compound	symmetry	case	theory	result
pyrite-type tin dioxide	#205	Mn$_\text{Sn}$ defect, site fraction 1/16	LDA	total spin moment per cell 3 Bohr magnetons; highest spin magnetic moment among all atomic sites 2.963 Bohr magnetons
HfCaK₂Se₄	P2/m, #10	rubidium dopant on a potassium site (site 2 of 2), 1 out of 8	HSE06	calculated largest spacing between adjacent energy levels near the Fermi level 1.744 eV; calculated occupied-unoccupied gap 1.744 eV